{"formula": "c-In₂O₃", "case": "In-site Zn paired with O-site N, charge +1, spin 1/2, on the In site with 6 O at a mean 2.19 Å, about C1 symmetry, nucleus: In with 5 O at 2.12 to 2.24 Å and 1 N at 2.29 Å, 2.29 Å from the atom with the most spin", "xc": "r2SCAN on HSE06 geometries", "remark": "the isotropic part lacks core polarization", "A_iso(¹¹⁵In) [MHz]": -120, "¹¹⁵In dipolar hyperfine coupling T (A∥ = A_iso + 2T) [MHz]": 2.65}
{"formula": "cubic InP", "sg": "F4̄3m", "case": "interstitial H atom paired with an In vacancy defect, charge -1, spin 1/2, about Cs symmetry, nucleus: In with 4 P at 2.53 to 2.59 Å, 6.41 Å from the atom with the most spin, mean of 2 alike", "xc": "DD-PBE0 on HSE06 geometries", "remark": "the isotropic part lacks core polarization", "A_iso(¹¹⁵In) [MHz]": 31.2, "¹¹⁵In dipolar hyperfine coupling T (A∥ = A_iso + 2T) [MHz]": 4.15}
{"formula": "β-Ga₂O₃", "case": "O vacancy defect paired with Ga-site In, charge +1, spin 1/2, on the Ga site with 4 O at a mean 1.84 Å and the O site with 3 Ga at a mean 1.91 Å, about Cs symmetry, nucleus: In with 3 O at 2.05 to 2.07 Å, part of the defect and with the most spin", "xc": "DD-PBE0 on HSE06 geometries", "remark": "this charge is never the stable one; the isotropic part lacks core polarization", "A_iso(¹¹⁵In) [MHz]": 4574, "¹¹⁵In dipolar hyperfine coupling T (A∥ = A_iso + 2T) [MHz]": 121}